DFT results

## freestanding (110)-oriented tetragonal HfO2 (P42/nmc) thin film with a thickness of 6 cation layers, symmetry-constrained bare 1×2 slab, indexed to a 3.6 × 3.6 × 5.2 Å cell
LDA on r²SCAN+rVV10 geometries results
remark: not checked against measurements; keeps its phase only while its symmetry is held
E_surf (mean of both faces): 2.09 J/m²
energy difference E − E_m (m: bulk monoclinic P21/c phase): 679.9 meV per cation
abs(E_vac(top face) − E_vac(bottom face)): 0.00 eV

## freestanding (211)-oriented antipolar Pbca ZrO2 thin film with a thickness of 2 cation layers, indices based on a 10.1 × 5.3 × 5.1 Å unit cell, bare surfaces
PBEsol on r²SCAN+rVV10 geometries results
remark: not checked against measurements; it may have no barrier to the lower form; only metastable
E_surf (mean of both faces): 1.19 J/m²
energy difference E − E_m (m: bulk monoclinic P21/c phase): 886.0 meV per cation
abs(E_vac(top face) − E_vac(bottom face)): 0.00 eV